First-principles data

| crystal | case | functional | remark | result |
|---|---|---|---|---|
| aqueous oxidation of the SiH(OH)-Si back bond at an edge site of an H-capped Si10 cluster modelling silicon (100), by H2O2 with NH3 | multi-step oxidation pathway, 3 extra explicit waters, 1 mol L⁻¹ pre-associated etchant | LC-ωPBE-D3(BJ)/SMD//B3LYP-D4 | this method missed its lab check; the change with temperature is unreliable | log10 k (Eyring, per bond, k in s⁻¹, 80 °C, 1 M preassociated etchant) 2.2 |
| GeSe2 with an amorphous structure | one CO molecule, one amorphous cell, at the diffusion path's bottleneck, nearest atom 1.98 Å from its center in the gas-free matrix, minimum penetrant–matrix distance O–Se 2.93 Å | r2SCAN on r2SCAN+rVV10 geometries | not checked against measurements; a learned potential made the glass | energy barrier for permeation from the gas phase to the highest saddle point on the most favourable path through the glass 0.79 eV; migration energy Em (deepest site to the peak of the lowest-barrier path across the glass) 0.75 eV |
| non-crystalline Ga-Zn oxide of metal composition Ga:Zn = 5:1 | Ga atom (bonded to 5 O; to 4 O without the defect; 3.23 Å from the defect) at interstitial H (charge -1; as a hydroxyl; nearest metals Ga at 2.4 Å, Ga at 2.6 Å, Ga at 2.7 Å, Zn at 3.0 Å and Ga at 3.2 Å) | r2SCAN | not checked against measurements; a learned potential made the glass; metals trap two of the electrons; without the cell's charged background, about 0.2 eV higher per unit of positive charge; with the core hole its sign may differ | Ga 1s BE shift (initial state only) vs. mean Ga BE of the defect-free film -0.37 eV; initial-state Ga 1s core-level binding energy shift relative to the same atom in the defect-free structure -0.23 eV |
| amorphous In-Ga-Zn oxide (In:Ga:Zn = 1:4:1) | O atom (bonded to 3 Ga and 1 Zn at 1.86 to 2.26 Å), defect-free, quenched sample 3 | LAK on r2SCAN geometries | such values missed their lab check; a learned potential made the glass | C_Q (e²qQ/h) of ¹⁷O 3.23 MHz |